Simulation summary

formula & space group & case & functional & remark & result \\
\hline
GeBi$_2$Te$_4$ & - & neutral bismuth antisite on the tellurium site (next to 3 Ge) in a sheet, +1% in-plane biaxial strain, 28-atom supercell & HSE & doubtful & M$_{tot}$ per cell 1 μ_B \\
monoclinic Cd$_2$InGa$_3$S$_8$ & C2, #5 & - & PET-MAD-S 1.6 (machine-learned potential) & - & V/N 23.8 Å³/atom \\
(010) orthorhombic Ge$_2$N$_2$O surface & Cmc2$_1$, #36 & slab thickness = 8.8 Å & GGA-PBE & - & average nearest-neighbor distance 1.785 Å; extent of the slab's atomic coordinates along the surface normal 7.369 Å; shortest interatomic distance d$_{min}$ 1.731 Å \\
(010) orthorhombic Ga$_2$AlPAs$_2$ surface & Imm2, #44 & slab thickness = 18.0 Å & PBEsol+D3(BJ) & - & E$_{vac}$ − E$_{VBM}$ 5.15 eV \\
monoclinic Ba$_3$SrPb$_4$ & Cm, #8 & - & r²SCAN & doubtful: it includes the strain energy of another functional's geometry & formation energy referenced to the Cmcm phases of BaPb and SrPb 6.595 meV atom⁻¹ \\
rutile VO2 & P42/mnm & (100) surface, 9.1 Å film & r²SCAN & - & density of electronic states g(E) within roughly 0.2 eV on either side of the Fermi level 0.646 states/eV per atom \\
orthorhombic Si$_8$CGe$_7$ & Amm2, #38 & - & TPSS & - & density of electronic states g(E) within roughly 0.4 eV on either side of the Fermi level 0.070 states/eV per atom \\
CsCuO2 & Cmcm & Zn substituting for Cu, 25% Zn & r2SCAN+D3(BJ) & - & computed max. energy gap near E$_F$ 1.048 eV; computed energy gap between occupied and unoccupied states 0.631 eV \\
rhombohedral InAlSb$_2$ & R3m, #160 & neutral vacant antimony site (next to 1 Al and 3 In), 28-atom simulation cell & HSEsol & doubtful & M$_{tot}$ per cell 1 μ_B \\
(110) tetragonal Pb$_3$Se$_2$Te surface & I4/mmm, #139 & slab thickness = 9.3 Å & GGA-PBEsol & - & E$_{vac}$ − E$_{VBM}$ 4.41 eV \\
cubic Ba$_2$SnTiO$_6$ & Fm$\bar{3}$m, #225 & tantalum substitutional on tin, on 1 of 4 sublattice sites & r2SCAN+rVV10 & doubtful & M$_{tot}$ per cell 0.333 μ_B; largest single-site spin moment (m$_{max}$) 0.092 μ_B \\
IrCoCu2Al4 & Cmm2 & neutral Al vacancy (site 3 of 3), supercell of 32 atoms & r²SCAN & - & density of electronic states g(E) within roughly 0.4 eV on either side of the Fermi level 0.256 states/eV per atom \\
tetragonal SrAuSi$_3$ & I4mm, #107 & neutral nitrogen interstitial, biaxially strained by +0.75% in the (001) plane (ordered-cell indices), supercell of 25 atoms & DFT-LDA & - & density of electronic states g(E) within roughly 0.4 eV on either side of the Fermi level 0.278 states/eV per atom \\
(11$\bar{2}$0) hexagonal tungsten phosphide surface & P$\bar{6}$m2, #187 & slab thickness = 4.8 Å & revPBE & doubtful: it includes the strain energy of another functional's geometry & surface formation energy 2.08 J/m² \\
trigonal Sc$_2$InAl$_3$N$_6$ & P3m1, #156 & - & MACE-MPA-0 (machine-learned potential) & - & formation energy per atom -1.20 eV atom⁻¹ \\
trigonal Cd$_6$S$_3$SeTe$_2$ & P3m1, #156 & neutral vacant cadmium site (site 5 of 6), 36-atom supercell, referenced to the pure elements & GGA-PBE & - & defect formation enthalpy ΔH$_f$ 2.84 eV \\